Simulation summary

Formula; Case; Method; Remark; Result
amorphous ternary oxide containing indium and zinc in a mole ratio of 1 to 2; O atom (bonded to 2 In and 1 Zn at 2.03 to 2.13 Å), defect-free quenched configuration #6; DFT-r2SCAN; "such values missed their lab check; a learned potential made the glass"; "oxygen-17 quadrupolar coupling C_Q -4.04 MHz; quadrupole asymmetry parameter η 0.88"
amorphous ternary oxide containing indium and gallium in a mole ratio of 1 to 5; O atom (bonded to 3 Ga at 1.85 to 1.86 Å), defect-free quenched configuration #7; DFT-r2SCAN; "such values missed their lab check; a learned potential made the glass"; "oxygen-17 quadrupolar coupling C_Q 6.86 MHz; quadrupole asymmetry parameter η 0.44"
amorphous ternary oxide containing gallium and zinc in a mole ratio of 1 to 1; "O atom (bonded to 1 Ga and 2 Zn; 3.28 Å from the defect) at an O vacancy holding one H (charge +1; as H on metal; the missing O was bonded to 1 Ga and 3 Zn; nearest metals Zn at 1.7 Å, Zn at 2.0 Å, Ga at 2.1 Å, Zn at 2.9 Å and Ga at 3.4 Å)"; LAK on r²SCAN geometries; "such values missed their lab check; a learned potential made the glass"; oxygen-17 quadrupolar coupling C_Q 4.07 MHz
amorphous phase of In-Ga-Zn-O with 1:3:2 cation stoichiometry; "O atom (bonded to 1 In, 1 Ga and 2 Zn; 2.87 Å from the defect) at interstitial H (charge +1; as a hydroxyl; nearest metals Ga at 2.4 Å, Zn at 2.6 Å, In at 3.0 Å, Ga at 3.1 Å and Zn at 3.3 Å)"; LAK on r²SCAN geometries; "such values missed their lab check; a learned potential made the glass"; oxygen-17 quadrupolar coupling C_Q 1.55 MHz
amorphous phase of In-Ga-Zn-O with 2:1:2 cation stoichiometry; "O atom (bonded to 1 In and 2 Zn; 2.72 Å from the defect) at interstitial H (charge -1; as a hydroxyl; nearest metals Zn at 2.6 Å, Zn at 2.7 Å, In at 2.7 Å, Ga at 3.0 Å and Zn at 3.2 Å)"; LAK on r²SCAN geometries; "such values missed their lab check; a learned potential made the glass; it may ionize in a larger cell; metals trap two of the electrons, and in HSE06 such forms are almost never as stable as charge +1; includes a lasting rearrangement of the glass"; oxygen-17 quadrupolar coupling C_Q 5.40 MHz
amorphous Ga-Zn oxide (Ga:Zn = 5:1); "O atom (bonded to 3 Ga; 2.73 Å from the defect) at an O vacancy (charge 0; the missing O was bonded to 2 Ga and 1 Zn; nearest metals Ga at 1.6 Å, Ga at 1.7 Å, Zn at 2.6 Å, Ga at 3.0 Å and Ga at 3.3 Å)"; HSE06 on r²SCAN geometries; "such values missed their lab check; a learned potential made the glass"; oxygen-17 quadrupolar coupling C_Q 6.29 MHz
amorphous In-Ga-Zn oxide (In:Ga:Zn = 2:3:1); O atom (bonded to 1 In and 2 Ga at 1.84 to 2.09 Å), defect-free, quenched sample 8; HSE06 on r²SCAN geometries; "such values missed their lab check; a learned potential made the glass"; oxygen-17 quadrupolar coupling C_Q 5.46 MHz
amorphous phase of In-Ga-Zn-O with 1:1:2 cation stoichiometry; O atom (bonded to 1 In, 1 Ga and 2 Zn at 1.84 to 2.26 Å), defect-free quenched configuration #8; HSE06 on r²SCAN geometries; "such values missed their lab check; a learned potential made the glass"; oxygen-17 quadrupolar coupling C_Q -1.72 MHz
amorphous In-Ga-Zn oxide (In:Ga:Zn = 3:2:1); O atom (bonded to 1 In and 3 Ga at 1.90 to 2.22 Å), defect-free, quenched sample 4; HSE06 on r²SCAN geometries; "such values missed their lab check; a learned potential made the glass"; oxygen-17 quadrupolar coupling C_Q 4.00 MHz
amorphous ternary oxide containing indium and zinc in a mole ratio of 1 to 5; "O atom (bonded to 1 In and 3 Zn; 2.73 Å from the defect) (the higher in coupling of 2 such) at interstitial H (charge -1; as H on metal; nearest metals Zn at 1.6 Å, Zn at 1.9 Å, Zn at 2.1 Å, Zn at 3.0 Å and Zn at 3.1 Å)"; HSE06 on r²SCAN geometries; "such values missed their lab check; a learned potential made the glass; usually not the lowest form at this charge"; oxygen-17 quadrupolar coupling C_Q 3.34 MHz
amorphous In-Ga-Zn oxide (In:Ga:Zn = 10:1:1); "O atom (bonded to 2 In and 1 Ga; 2.85 Å from the defect) at interstitial H (charge -1; as a hydroxyl; nearest metals In at 2.7 Å, In at 2.8 Å, In at 2.8 Å, In at 3.0 Å and In at 3.0 Å)"; LAK on r²SCAN geometries; "such values missed their lab check; a learned potential made the glass; metals trap two of the electrons, and in HSE06 such forms are almost never as stable as charge +1; includes a lasting rearrangement of the glass"; oxygen-17 quadrupolar coupling C_Q 4.69 MHz
amorphous Ga2O3; "O atom (bonded to 3 Ga; 3.92 Å from the defect) at an O vacancy (charge 0; the missing O was bonded to 3 Ga; nearest metals Ga at 2.1 Å, Ga at 2.1 Å, Ga at 2.3 Å, Ga at 3.0 Å and Ga at 3.2 Å)"; HSE06 on r²SCAN geometries; "such values missed their lab check; a learned potential made the glass"; oxygen-17 quadrupolar coupling C_Q 6.11 MHz
amorphous ternary oxide containing indium and gallium in a mole ratio of 3 to 1; "O atom (bonded to 4 In; 3.31 Å from the defect) at an O vacancy (charge 0; the missing O was bonded to 4 In; nearest metals In at 1.5 Å, In at 2.2 Å, In at 2.2 Å, In at 2.5 Å and In at 3.7 Å)"; HSE06 on r²SCAN geometries; "such values missed their lab check; a learned potential made the glass"; oxygen-17 quadrupolar coupling C_Q -3.40 MHz
amorphous ternary oxide containing indium and zinc in a mole ratio of 1 to 3; "O atom (bonded to 1 In and 3 Zn; 3.03 Å from the defect) at interstitial H (charge -1; as H on metal; nearest metals Zn at 1.6 Å, Zn at 2.4 Å, Zn at 2.4 Å, Zn at 2.7 Å and Zn at 3.2 Å)"; LAK on r²SCAN geometries; "such values missed their lab check; a learned potential made the glass; usually not the lowest form at this charge; includes a lasting rearrangement of the glass"; oxygen-17 quadrupolar coupling C_Q 1.35 MHz
low-density amorphous InGaZnO4 (5.53 g/cm³); "O atom (bonded to 2 Ga and 1 Zn; 2.62 Å from the defect) at interstitial H (charge -1; as H on metal; nearest metals Ga at 1.5 Å, Ga at 2.7 Å, Ga at 2.8 Å, Ga at 3.2 Å and Zn at 3.3 Å)"; HSE06 on r²SCAN geometries; "such values missed their lab check; a learned potential made the glass; usually not the lowest form at this charge; includes a lasting rearrangement of the glass"; oxygen-17 quadrupolar coupling C_Q -5.16 MHz
amorphous ternary oxide containing indium and zinc in a mole ratio of 2 to 1; "O atom (bonded to 3 In and 1 Zn; 3.99 Å from the defect) at interstitial H (charge +1; as a hydroxyl; nearest metals Zn at 2.4 Å, In at 2.6 Å, In at 2.7 Å, In at 2.7 Å and Zn at 3.0 Å)"; DFT-r2SCAN; "such values missed their lab check; a learned potential made the glass; includes a lasting rearrangement of the glass"; "oxygen-17 quadrupolar coupling C_Q -3.26 MHz; quadrupole asymmetry parameter η 0.45"
amorphous phase of In-Ga-Zn-O with 1:4:1 cation stoichiometry; "O atom (bonded to 3 Ga; 3.41 Å from the defect) at an O vacancy holding one H (charge -1; as H on metal; the missing O was bonded to 3 Ga; nearest metals Ga at 1.7 Å, Ga at 1.7 Å, Ga at 1.7 Å, Ga at 3.5 Å and Ga at 3.7 Å)"; HSE06 on r²SCAN geometries; "such values missed their lab check; a learned potential made the glass; metals trap two of the electrons, and in HSE06 such forms are almost never as stable as charge +1"; oxygen-17 quadrupolar coupling C_Q -4.46 MHz
amorphous ternary oxide containing indium and zinc in a mole ratio of 1 to 1; O atom (bonded to 3 In and 1 Zn at 2.06 to 2.32 Å), defect-free quenched configuration #7; HSE06 on r²SCAN geometries; "such values missed their lab check; a learned potential made the glass"; oxygen-17 quadrupolar coupling C_Q 2.74 MHz
amorphous phase of In-Ga-Zn-O with 4:2:3 cation stoichiometry; "O atom (bonded to 1 In, 1 Ga and 2 Zn; 3.27 Å from the defect) at an O vacancy (charge +2; the missing O was bonded to 1 In, 1 Ga and 1 Zn; nearest metals In at 2.3 Å, Zn at 2.7 Å, Zn at 2.7 Å, Ga at 3.2 Å and Ga at 3.4 Å)"; LAK on r²SCAN geometries; "such values missed their lab check; a learned potential made the glass; includes a lasting rearrangement of the glass"; oxygen-17 quadrupolar coupling C_Q 1.45 MHz
amorphous In-Ga-Zn oxide (In:Ga:Zn = 2:1:3); O atom (bonded to 1 In, 1 Ga and 2 Zn at 1.91 to 2.21 Å), defect-free, quenched sample 3; DFT-r2SCAN; "such values missed their lab check; a learned potential made the glass"; "oxygen-17 quadrupolar coupling C_Q 5.03 MHz; quadrupole asymmetry parameter η 0.77"
amorphous ternary oxide containing indium and gallium in a mole ratio of 1 to 2; "O atom (bonded to 3 In and 1 Ga; 3.28 Å from the defect) at an O vacancy (charge 0; the missing O was bonded to 1 In and 2 Ga; nearest metals Ga at 1.5 Å, In at 1.9 Å, Ga at 2.4 Å, In at 3.2 Å and Ga at 3.6 Å)"; DFT-r2SCAN; "such values missed their lab check; a learned potential made the glass"; "oxygen-17 quadrupolar coupling C_Q 2.85 MHz; quadrupole asymmetry parameter η 0.85"
amorphous In2O3; O atom (bonded to 4 In at 2.13 to 2.19 Å), defect-free, quenched sample 7; DFT-r2SCAN; "such values missed their lab check; a learned potential made the glass"; "oxygen-17 quadrupolar coupling C_Q -2.51 MHz; quadrupole asymmetry parameter η 0.59"
amorphous ternary oxide containing indium and gallium in a mole ratio of 1 to 1; "O atom (bonded to 1 In and 2 Ga; 3.97 Å from the defect) at an O vacancy holding one H (charge +1; as H on metal; the missing O was bonded to 3 In and 1 Ga; nearest metals In at 2.0 Å, In at 2.1 Å, Ga at 2.4 Å, In at 2.6 Å and In at 3.8 Å)"; LAK on r²SCAN geometries; "such values missed their lab check; a learned potential made the glass"; oxygen-17 quadrupolar coupling C_Q 3.85 MHz
amorphous ternary oxide containing indium and gallium in a mole ratio of 2 to 1; "O atom (bonded to 3 In and 1 Ga; 2.69 Å from the defect) at an O vacancy holding one H (charge -1; as H on metal; the missing O was bonded to 2 In and 1 Ga; nearest metals Ga at 1.8 Å, In at 2.0 Å, In at 2.4 Å, In at 3.4 Å and In at 3.5 Å)"; DFT-r2SCAN; "such values missed their lab check; a learned potential made the glass; it may ionize in a larger cell; metals trap two of the electrons, and in HSE06 such forms are almost never as stable as charge +1; includes a lasting rearrangement of the glass"; "oxygen-17 quadrupolar coupling C_Q 2.25 MHz; quadrupole asymmetry parameter η 0.58"